Computed values

[r²SCAN+rVV10] a free-standing (001) film of 6 cation layers cut from polar orthorhombic (Pca21) Hf0.5Zr0.5O2, polar axis c, Hf and Zr in alternate planes, 1×2 cell, with 1 × (F⁻ added on the positive face and O replaced by F on the negative face) per 53 Å² cell (remark: not checked against measurements; the k-mesh can miss a band edge): electron affinity (EA) based on the bulk conduction band edge, on the face with positive polarisation charge = 3.50 eV, electron affinity of the P− face measured from the bulk EC = 3.59 eV
[one-shot HSE06 on r²SCAN+rVV10 orbitals and geometries] free-standing HfO2 slab (parent phase: polar orthorhombic Pca21, orientation: (010), cation layers: 6), polar direction c, surface excess of 2 O per 26 Å² on each side, as peroxo species (remark: not checked against measurements; the k-mesh can miss a band edge): electron affinity (E_vac − bulk EC), higher-E_vac face = 4.03 eV, electron affinity χ of the lower-E_vac face, referenced to the bulk conduction band minimum = 2.74 eV
[one-shot HSE06 on r²SCAN+rVV10 orbitals and geometries] a free-standing (100) film of 6 cation layers cut from monoclinic (P21/c) ZrO2, at +3% biaxial strain, bare (remark: not checked against measurements; the k-mesh can miss a band edge): EA (bulk band edge, mean of both faces) = 3.37 eV
[HSE06 on r²SCAN+rVV10 geometries] a free-standing (101) film of 6 cation layers cut from anatase (I41/amd) TiO2, bare (remark: not checked against measurements; the k-mesh can miss a band edge): EA (bulk band edge, mean of both faces) = 4.80 eV